Simulation summary

amorphous Si₃N₄ surface with 4.3 NH₂ nm⁻² and 4.3 NH nm⁻², reaction [C5H9O2]* + HfCp(NMe2)3 → NMe2* + [C5H9O2]Hf(C5H5)(NMe2)2 (HfCp(NMe2)3 = (cyclopentadienyl)tris(dimethylamido)hafnium) at a full inhibitor layer of pivalic acid (bound by tBuCOOH + NH2* → C5H9O2* + NH3; 3.4 per nm²), A = 1.16 nm², P = 10 Pa; transition-state theory on HSE06-D3(BJ)//r2SCAN+rVV10 (remark: not checked against measurements; from a constrained structure, not a true saddle; its edge-sharing tetrahedra may be unusually reactive; one patch of a glass that a learned potential made; other bonds change too; the final products' energy is unknown; the slab has a lower form; with estimated vibrations); lg(r_net / s⁻¹) per site, competing pathways excluded, T = 150 °C -78.6; lg(r_net / s⁻¹) per site, competing pathways excluded, T = 250 °C -64.4; lg(r_net / s⁻¹) per site, competing pathways excluded, T = 350 °C -54.7
OH-terminated amorphous HfO₂ (6.7 OH nm⁻²), reaction Hf(MeCp)2Me2 → Hf(MeCp)2Me* + Me* (Hf(MeCp)2Me2 = dimethylbis(methylcyclopentadienyl)hafnium), A = 1.19 nm², P = 10 Pa; transition-state theory on HSE06-D3(BJ)//r2SCAN+rVV10 (remark: r2SCAN+rVV10 missed its lab check on sticking probabilities; a lower path may exist; crowded by its periodic images; one patch of a glass that a learned potential made; other bonds change too; the product can fall back, so it assumes a further step that takes 1 s; with estimated vibrations); lg(r_net / s⁻¹) per site, competing pathways excluded, T = 150 °C -6.8; lg(r_net / s⁻¹) per site, competing pathways excluded, T = 250 °C -4.2; lg(r_net / s⁻¹) per site, competing pathways excluded, T = 350 °C -4.8; lg(r_net / s⁻¹) per site, competing pathways excluded, T = 450 °C -6.3
methylated amorphous SiO₂ as a model for SiOCH, with 2.8 Si–CH₃ nm⁻² and 1.4 OH nm⁻², reaction [C5H9O2]* + Ru(tmm)(CO)3 → [C5H9O2]Ru(tmm)(CO)2* + CO (Ru(tmm)(CO)3 = tricarbonyl(trimethylenemethane)ruthenium) at a full inhibitor layer of pivalic acid (bound by tBuCOOH + OH* → C5H9O2* + H2O; 0.7 per nm²), A = 1.45 nm², P = 10 Pa; transition-state theory on r2SCAN+rVV10 (remark: not checked against measurements; an unconfirmed saddle; one patch of a glass that a learned potential made; the slab may have a lower form; with estimated vibrations); lg(r_net / s⁻¹) per site, competing pathways excluded, T = 150 °C -20.7; lg(r_net / s⁻¹) per site, competing pathways excluded, T = 250 °C -16.9; lg(r_net / s⁻¹) per site, competing pathways excluded, T = 350 °C -14.2
bare Ru(0001), reaction EtOH → OEt* + H* (by O-H scission; EtOH = ethanol), 1.01 nm² cell, gas at 10 Pa; transition-state theory on rev-vdW-DF2//r2SCAN+rVV10 (remark: this method missed its lab check on sticking probabilities; assumes that the H is carried off; with estimated vibrations); lg(r_net / s⁻¹) per site, competing pathways excluded, T = 150 °C 3.8; lg(r_net / s⁻¹) per site, competing pathways excluded, T = 250 °C 3.2; lg(r_net / s⁻¹) per site, competing pathways excluded, T = 350 °C 2.8; lg(r_net / s⁻¹) per site, competing pathways excluded, T = 450 °C 2.6
pristine W(110), reaction HfCp(OMe)3 → C8H13HfO3* + H* (by C-H scission; HfCp(OMe)3 = (cyclopentadienyl)trimethoxohafnium) at a full inhibitor layer of butanethiol (bound by BuSH → C4H9* + S* + ½ H2; 2.7 per nm²), less one molecule per cell,, A = 1.48 nm², P = 10 Pa; transition-state theory on r2SCAN+rVV10 (remark: not checked against measurements; assumes that the H is carried off; with estimated vibrations); lg(r_net / s⁻¹) per site, competing pathways excluded, T = 150 °C 4.1; lg(r_net / s⁻¹) per site, competing pathways excluded, T = 250 °C 4.1; lg(r_net / s⁻¹) per site, competing pathways excluded, T = 350 °C 3.2
amorphous Al2O3 with 7.2 OH per nm², carrying the product of MoF6 → MoF5* + F* (with one of the surface's O pulled off it and onto the Mo in the product's settled form, so that the unit has no bond to the surface), reaction MoOF5* + H2 → MoHF5(OH)*, A = 1.11 nm², P = 10 Pa; transition-state theory on HSE06-D3(BJ)//r2SCAN+rVV10 (remark: not checked against measurements; one patch of a glass that a learned potential made; the precursor's own reaction is doubtful; the product can fall back, so it assumes a further step that takes 1 s; the slab has a lower form; with estimated vibrations); lg(r_net / s⁻¹) per site, competing pathways excluded, T = 150 °C -26.9; lg(r_net / s⁻¹) per site, competing pathways excluded, T = 250 °C -24.0; lg(r_net / s⁻¹) per site, competing pathways excluded, T = 350 °C -22.1; lg(r_net / s⁻¹) per site, competing pathways excluded, T = 450 °C -20.6
pristine Mo(110), reaction Hf(NMe2)4 → C8H23HfN4* + H* (by C-H scission; Hf(NMe2)4 = tetrakis(dimethylamido)hafnium) at a full inhibitor layer of (dimethylamino)trimethylsilane (bound by SiMe3(NMe2) → SiC5H14N* + ½ H2; 2.0 per nm²), A = 1.54 nm², P = 10 Pa; transition-state theory on rev-vdW-DF2//r2SCAN+rVV10 (remark: not checked against measurements; an unconfirmed saddle; assumes that the H is carried off; the inhibitors move aside, over an unknown barrier; with estimated vibrations); lg(r_net / s⁻¹) per site, competing pathways excluded, T = 150 °C -12.1; lg(r_net / s⁻¹) per site, competing pathways excluded, T = 250 °C -11.0; lg(r_net / s⁻¹) per site, competing pathways excluded, T = 350 °C -10.2
pristine (100) surface of TiN, reaction [C4H7O]* + Ru(dmbd)(CO)3 → [C4H7O]Ru(dmbd)(CO)2* + CO (Ru(dmbd)(CO)3 = tricarbonyl(2,3-dimethylbutadiene)ruthenium) at a full inhibitor layer of butanal (bound by butanal → C4H7O* + ½ H2; 5.6 per nm²), less one molecule per cell,, A = 1.78 nm², P = 10 Pa; transition-state theory on optB88-vdW//r2SCAN+rVV10 (remark: not checked against measurements; from a constrained structure, not a true saddle; its electronic state is in doubt; the final products' energy is unknown; with estimated vibrations); lg(r_net / s⁻¹) per site, competing pathways excluded, T = 150 °C -38.8; lg(r_net / s⁻¹) per site, competing pathways excluded, T = 250 °C -32.1; lg(r_net / s⁻¹) per site, competing pathways excluded, T = 350 °C -27.5